PBEsol run on HfTi4Mo3Si8 (No. 25), indium-on-silicon substitution (In_Si) (site 2 of 4), 1 in 16 finished: density of states within about 0.4 eV of the Fermi energy = 0.598 states/eV per atom